Simulation summary

| Formula | Case | Functional | Remark | Result |
|---|---|---|---|---|
| H₃PO₄-mediated Si–N bond cleavage in the Si(NH₂)₃-NHSiH₃ cluster model of SiN_x in water | associative pathway, 3 additional explicit waters, etchant concentration 1 mol/L | LC-ωPBE-D3(BJ)/SMD//B3LYP-D4 | this method missed its lab check; probably overstates the barrier, as another protonated group would leave first; ωB97M-V's Si-N barriers are far below those from measured etch rates | activation free energy at 25 °C (largest rise from the reactants or any earlier minimum) 47.7 kJ/mol; common logarithm of the transition-state theory (TST) rate per bond per second in 1 molar etchant at 25 °C 4.4 |
| SiHN(CH₃)₂* → SiN(CH₃)₂* + H* step on the Si-terminated IrSi(011) slab (axes b < a < c) | - | r²SCAN+rVV10//rev-vdW-DF2 | not checked against measurements | reaction energy at infinite separation of the adsorbed species 0.48 eV |